DFT results

Mo3N4W (space group P-3m1), -2.25% [0001] uniaxial strain by PET-MAD-S 1.6 (machine-learned potential) => V/N 9.9 Å3/atom